First-principles data

We ran r2SCAN on Na2Ru2O7 (C2/m) and found that its nearest neighbours (Ru–O) is 1.74 Å and its nearest neighbours (Na–O) is 2.30 Å.
We ran r2SCAN+rVV10 on CaLa₂As₂ (P4/mbm) and found that its field gradient Vzz (Ca) is -0.72 ×10²¹ V/m², its field gradient's asymmetry (Ca) is 0.00, its quadrupole coupling size (Ca) is 0.708 MHz, its highest NQR line (Ca) is 0.152 MHz, its field gradient Vzz (La) is -11.0 ×10²¹ V/m² and its field gradient's asymmetry (La) is 0.18.
We ran r2SCAN on Sc₂PdGe (Fm3̄m) and found that its mean Bader basin volume (Sc) is 11.3 Å³, its mean Bader basin volume (Pd) is 24.9 Å³ and its mean Bader basin volume (Ge) is 25.7 Å³.
We ran r2SCAN on Cd₂P₂O₇ (P1̄) and found that its electron effective mass is 0.44 m_e.
When PH₄Cl (P4/nmm) is calculated with r2SCAN+rVV10 shifted to the HSE06 gap, the refractive index at long wavelengths is 1.86, the electronic permittivity is 3.44, the refractive index at 589 nm is 1.89, the birefringence at long wavelengths is 0.027, the birefringence at 589 nm is 0.029 and the Abbe number is 33.
When RbZn2(HPO4)(PO4) (P-1) is calculated with r2SCAN+SOC, the valence spin splitting is 0.00 meV, the valence spin splitting coefficient α is 0.00 eV Å, the conduction spin splitting is 0.00 meV and the conduction spin splitting coefficient α is 0.00 eV Å.
We ran r2SCAN+U on K4ScNp3O12 (C2/m) and found that its magnetisation is 0.078 T.
When Mg₂Pd₂Zn₃ (C2/m) is calculated with r2SCAN, the colour CIELAB (L*) is 89, the colour CIELAB (a*) is 0.00, the colour CIELAB (b*) is 13 and the colour CIELAB (C*) is 13.
We ran r2SCAN on Sc₃NiCu₂Zn₃ (P6̄2m) and found that its electrons per atom (filled shells, Zn 3d) is 9.9 and its band centre from the Fermi level (filled shells, Zn 3d) is -7.26 eV.
When YCoZn₂ (Cmcm) is calculated with r2SCAN, the field gradient Vzz (Zn) is -3.46 ×10²¹ V/m², the field gradient's asymmetry (Zn) is 0.72, the quadrupole coupling size (Zn) is 10.2 MHz and the highest NQR line (Zn) is 2.83 MHz.
We ran r2SCAN+rVV10 on K₂CrNpTe₄ (P2/m) and found that its formation energy is -1.1 eV/atom.
When Cs2NaInCl6 (Fm-3m) is calculated with r2SCAN+SOC, the valence split off energy is 0.066 eV, the valence spin splitting is 0.00 meV, the valence spin splitting coefficient α is 0.00 eV Å, the conduction spin splitting is 0.00 meV and the conduction spin splitting coefficient α is 0.00 eV Å.